Computed values

AlPSe4 in P222
functional: r²SCAN+rVV10
mean electron effective mass: 1.90 m_e

SrEuCu2Se2F2 in P4mm
functional: DFT-r2SCAN
mean electron effective mass: 0.29 m_e